rev-vdW-DF2 gives Ir(C2H4)(CO)3(a) → Ir(CO)3(a) + C2H4(a), IrAl(110), Al/Ir termination (remark: this method puts whole depositions too far uphill) a Δ_rE for separately adsorbed species of -0.43 eV.
HSE06-D3(BJ)//r²SCAN+rVV10 with a ωB97M-V cluster correction predicts that the etch step H(g) → H (on the site's own Si), with the surface's Si-Si (the named bond) parted, which frees SiH2(OH)2 (the first reaction of H• near the Si-Si back bond of (*Si)SiH(OH)2) on Si(111) whose top-layer Si atoms each carry one H (1.15 nm² cell) (remark: not checked against measurements; its electronic state is in doubt) has a product energy with respect to the separated reactants of -1.27 eV.